- monoclinic HfO2 [P21/c], N on O's site next to interstitial H, charge +1, spin 1/2, on the O site with 3 Hf at a mean 2.08 Å, about C1 symmetry, nucleus: Hf with 6 O at 2.05 to 2.24 Å and 1 N at 2.17 Å, 2.17 Å from the atom with the most spin: DD-PBE0 on HSE06 geometries (remark: this charge is never the stable one; the isotropic part lacks core polarization) isotropic hyperfine coupling constant of ¹⁷⁷Hf -16.4 MHz, ¹⁷⁷Hf anisotropic hyperfine parameter b (A∥ = a + 2b) 0.38 MHz